At the r2SCAN+rVV10 level, the (100) surface plane of monoclinic YNiF₅ [C2/c, monoclinic] (8.1 Å film) (remark: not the ground state) shows a VBM depth below vacuum of 7.53 eV.